First-principles data

Compound, Space group, Method, Density of states within about 0.2 eV of the Fermi level [states/eV per atom]
InTa2C, "P63/mmc, #194", WC, 0.427
V2TaNbSi4, "Pmmm, #47", rSCAN, 0.545